Computed values

DFT (PBEsol) predicts that trigonal YGaN2 (P3m1) (remark: doubtful) has a static dielectric constant κ of 14.4.
DFT (PBEsol) predicts that wurtzite MgTe (+2% biaxial strain in the (11-20) plane) has a static dielectric constant κ of 8.1. When unstrained MgTe (β, wurtzite, P63mc) is measured, the static permittivity is 6.1.
DFT (PBE) predicts that tetragonal ordered Ge2.5Si0.5N4 (I-4) (+4.5% shear strain between [100] and [001]) has a static dielectric constant κ of 11.8.
DFT (PBE) predicts that La2WO6 (R-3) has a static dielectric constant κ of 19.1.
DFT (PBEsol) predicts that tetragonal ordered Sn0.5Si0.5O2 (I-4) (+0.5% biaxial strain in the (110) plane) has a static dielectric constant κ of 5.0.
DFT (PBEsol) predicts that beta-BeO (-2% biaxial strain in the (001) plane) has a static dielectric constant κ of 6.7. In the lab, unstrained BeO (P63mc) shows a static permittivity of 6.4 (ceramic, 298 K).
DFT (PBEsol) predicts that orthorhombic CsLiO (Cmcm) has a static dielectric constant κ of 10.3.
DFT (PBE) gives wurtzite GaN (+2.4% biaxial strain in the (11-20) plane) (remark: doubtful) a static dielectric constant κ of 11.7. In experiments on unstrained GaN (wurtzite, P63mc), the static permittivity is 8.9.